Simulation summary

At the r²SCAN+rVV10 level, CsKHgCl4 in Ama2, #40 shows a magnetic moment of 0.0 μB/atom. At the G₀W₀@HSE06 level, 3R-indium monoselenide (start: HSE06) shows a least direct gap by G0W0 from HSE06 of 1.42 eV and an excess of the least direct gap over the band gap by G0W0 from HSE06 of 0.00 eV. Measurements on it find a smallest direct gap of 1.35 eV (rhombohedral). At the DFT-r2SCAN level, MoN2 (molybdenum dinitride) in Fd-3m, #227 shows a magnetic moment of 0.0 μB/atom. At the DFT-r2SCAN level, LiLu3Mg2Ga3 in Amm2 shows a formation energy of -0.5 eV/atom. According to HSEsol, BiCuTeBr2 in R3m has a computed least direct gap of 1.59 eV, a computed band gap with spin-orbit coupling of 0.66 eV, a density of 6.17 g/cm³ and an energy above competing phases of 36 meV/atom. According to DFT-r2SCAN, BaFeH8 in I41/amd, #141 (spin polarisation off) has a volume of 10 Å³/atom. At the DFT-r2SCAN level, TiTcO4 in P-421m shows a largest atomic moment of 1.58 μB, a magnetisation of 0.00 T and a lead of parallel spins over the best other order of -106 meV per magnetic atom. According to r²SCAN+rVV10, CsPbBiBr6 in P21/m, #11 has a magnetic moment of 0.0 μB/atom. According to DFT-r2SCAN, V2O3H(OH)2 in C2/m has a formation energy of -1.9 eV/atom. At the DFT-r2SCAN level, MgOsGe2 in Cmcm, #63 shows a formation energy of -0.1 eV/atom. At the r²SCAN+rVV10 level, K2NaCuCl6 in Fm-3m, #225 shows a density of 2.56 g/cm³, an energy above competing phases of 47 meV/atom and a cohesive energy of 3.08 eV/atom. According to DFT-r2SCAN, U3As2N2 in R-3m has a magnetic moment of 0.9 μB/atom.